quartz (silicon(IV) oxide) in No. 154, O vacancy defect, total magnetization (μB): 1 for q = +1, 0 for q = 0, metastable minimum for q = +1
functional: HSE06 + one-dimensional multiphonon theory
remark: one charge is never the lowest (negative U); such values missed their lab check badly, and real capture can be far faster
direct nonradiative multiphonon hole capture cross section at T = 300 K, initial charge state 0: 9.5e-16 cm²
direct nonradiative multiphonon hole capture cross section at T = 150 K, initial charge state 0: 1.4e-15 cm²
direct nonradiative multiphonon hole capture cross section at T = 450 K, initial charge state 0: 7.1e-16 cm²
hole capture coefficient C$_p$ at 300 K by direct multiphonon capture, initial charge state 0: 5.4e-09 cm³/s
local Arrhenius activation energy of the cross-section for capturing a hole at charge 0, near 300 K: -0.02 eV